Simulation summary

| crystal | space group | method | net spin moment [Bohr magnetons per atom] |
|---|---|---|---|
| LaSCl | P21/c | DFT (PBE) | 0.00 |
| Ca2ThI6 | P2/m, no. 10 | r2SCAN+rVV10 | 0.00 |